Computed values

crystal & symmetry & case & method & remark & result \\
\hline
TiVRh & P2/c, #13 & (001) plane strained biaxially by +3%, remaining dimensions unchanged & HSE06 & - & density of states within about 0.4 eV of the Fermi energy 0.635 states/eV per atom; elastic strain energy 32.38 meV per atom; average in-plane normal stress (+ tensile, − compressive) 11.29 GPa \\
In$_{6}$N$_{3}$PAs$_{2}$ & P3m1, #156 & P3m1-ordered, unlike-pair fraction 33% & r2SCAN-L & - & density of states within about 0.4 eV of the Fermi energy 0.129 states/eV per atom \\
Cu$_{5}$Co$_{7}$ & P3m1, #156 & keeping the Ru$_{5}$Co$_{7}$ lattice & MGGAC & - & density of states within about 0.4 eV of the Fermi energy 0.673 states/eV per atom; spin polarization P close to the Fermi level -57.03 %; maximum local spin moment 2.042 μ_B \\
InSnCu$_{2}$ & P$\bar{3}$m1, #164 & P$\bar{3}$m1-ordered, unlike-pair fraction 50% & HSE06 & - & density of states within about 0.4 eV of the Fermi energy 0.288 states/eV per atom \\
HfScIr$_{2}$ & P4/mmm, #123 & - & PBEsol & - & density of states within about 0.4 eV of the Fermi energy 0.701 states/eV per atom; ΔE relative to the Fm$\bar{3}$m configuration 6.282 meV per atom \\
MnFeGa & Pnma, #62 & - & LDA & - & density of states within about 0.4 eV of the Fermi energy 0.867 states/eV per atom; spin polarization P close to the Fermi level -2.83 %; maximum local spin moment 2.659 μ_B \\
Au$_{4}$Sn$_{2}$BiSb & P2, #3 & - & LDA & - & density of states within about 0.4 eV of the Fermi energy 0.459 states/eV per atom \\
Cu$_{3}$AuAg$_{2}$Zn$_{8}$ & Pm, #6 & under 10 GPa & r²SCAN & doubtful: the cell's symmetry or starting geometry may have kept it from a lower structure & density of states within about 0.4 eV of the Fermi energy 0.208 states/eV per atom \\